Crystal; System; Theory; Remark; Result
aminated m-HfO₂(001) surface with bridging NH₂ and bridging OH coverages of 3.8 and 3.8 nm⁻², respectively; "Si atom (in C3H9Si; bonded to 3 C, and to N of the surface) of the adsorbed product of the step N-H* + SiMe3(NMe2) → N-SiMe3* + HNMe2, coverage 0.95 per nm²"; r2SCAN+rVV10; "the surface is metastable, as it has a lower form; the product may have lower forms"; "r(Si-C) 1.87 Å; distance from adsorbate Si to the bonded surface N atom 1.75 Å; perpendicular height above the outermost heavy atom of the adsorbate-free substrate 1.7 Å"
clean Co(0001); "Si atom (in C3H7ClSi; bonded to C and Cl, and to 2 Co of the surface) of reacted Si(nPr)Cl3 (split into C3H7ClSi (on Co) and 2 × Cl (on Co)), coverage 1.19 per nm²"; r2SCAN+rVV10; other products may be lower; "r(Si-C) 1.87 Å; r(Si-Cl) 2.18 Å; shortest Si–Co_surf bond distance 2.15 Å; max. Si-Co bond length (adsorbate-substrate) 2.34 Å; perpendicular height above the outermost heavy atom of the adsorbate-free substrate 1.9 Å"
bare NiSi(010), in the setting Pnma, whose b is the shortest axis; "Si atom (in C2H6ClSi; bonded to 2 C and Cl, and to Si of the surface) of reacted SiMe2Cl2 (split into C2H6ClSi (on Ni and Si) and Cl (on Si)), coverage 0.89 per nm²"; r2SCAN+rVV10; "the thin slab distorts; the surface is metastable, as it has a lower form; other products may be lower"; "r(Si-C) 1.86 Å; r(Si-Cl) 2.17 Å; Si–Si bond length to the surface 2.34 Å; perpendicular height above the outermost heavy atom of the adsorbate-free substrate 2.4 Å"
α-cristobalite SiO2(101) with 4.9 single silanols per nm²; "Si atom (in C2H6ClSi; bonded to 2 C and Cl, and to O of the surface) of the adsorbed product of the step O-H* + SiMe3Cl → O-SiMe2Cl* + CH4, coverage 0.61 per nm²"; r2SCAN+rVV10; the product may have lower forms; "r(Si-C) 1.84 Å; r(Si-Cl) 2.11 Å; distance from adsorbate Si to the bonded surface O atom 1.63 Å; perpendicular height above the outermost heavy atom of the adsorbate-free substrate 1.2 Å"
(0001) surface of β-Si₃N₄ with NH₂ and NH coverages of 6.0 and 6.0 nm⁻²; "Si atom (in C2H6ClSi; bonded to 2 C and Cl, and to N of the surface) of the adsorbed product of the step N-H* + SiMe3Cl → N-SiMe2Cl* + CH4, coverage 0.67 per nm²"; r2SCAN+rVV10; the product may have lower forms; "r(Si-C) 1.86 Å; r(Si-Cl) 2.11 Å; distance from adsorbate Si to the bonded surface N atom 1.70 Å; perpendicular height above the outermost heavy atom of the adsorbate-free substrate 1.7 Å"
hydrogen-passivated Si₀.₅Ge₀.₅(100)-2×1 surface (one H on each dimer atom); "Si atom (in C3H9Si; bonded to 3 C, and to Si of the surface) of the adsorbed product of the step Si-H* + SiMe3(NMe2) → Si-SiMe3* + HNMe2, coverage 0.82 per nm²"; r2SCAN+rVV10; "one random arrangement of the alloy; the product may have lower forms"; "r(Si-C) 1.87 Å; Si–Si bond length to the surface 2.36 Å; perpendicular height above the outermost heavy atom of the adsorbate-free substrate 2.2 Å"
clean Ir(111); "Si atom (in C3H9Si; bonded to 3 C, and to Ir of the surface) of reacted SiMe3Cl (split into C3H9Si (on Ir) and Cl (on Ir)), coverage 0.98 per nm²"; r2SCAN+rVV10; other products may be lower; "r(Si-C) 1.88 Å; distance from adsorbate Si to the bonded surface Ir atom 2.42 Å; perpendicular height above the outermost heavy atom of the adsorbate-free substrate 2.5 Å"
H-terminated 4H-SiC(0001) (one H per surface Si); "surface Si atom (bonded to 3 C, and to F of the adsorbate; 0.1 Å below the adsorbate-free surface's top heavy atom) beside reacted XeF2 (split into Xe (with no bond to the surface), HF (with H from the slab, with no bond to the surface) and F (on Si)), coverage 1.02 per nm²"; r2SCAN+rVV10; other products may be lower; "r(Si-C) 1.86 Å; silicon–fluorine bond distance to the adsorbate 1.62 Å"
CH₃-terminated Si(111) (one CH₃ per surface Si atom); "surface Si atom (bonded to C and 2 Si, and to O of the adsorbate; 1.6 Å below the adsorbate-free surface's top heavy atom) beside reacted H2O2 (split into H2O (with no bond to the surface) and O (on Si)), coverage 0.87 per nm²"; r2SCAN+rVV10; other products may be lower; "r(Si-C) 1.88 Å; silicon–silicon bond length 2.33 Å; silicon–oxygen bond distance to the adsorbate 1.63 Å"
gaseous tris(trimethylsilyl)antimony (Sb(SiMe3)3); "Si atom (bonded to 3 C and Sb; one of 3 alike), isolated molecule"; r2SCAN+rVV10; -; "r(Si-C) 1.88 Å; r(Si-Sb) 2.58 Å"